DFT results

| formula | system | functional | shortest nonbonded distance from adsorbate H to surface C [Å] | largest change in Ta-N bond length on adsorption [Å] |
|---|---|---|---|---|
| Ta(NMe2)5 adsorbed on a free sheet of graphene | undissociated, 0.77 molecules/nm² | r2SCAN+rVV10 | 2.84 | 0.014 |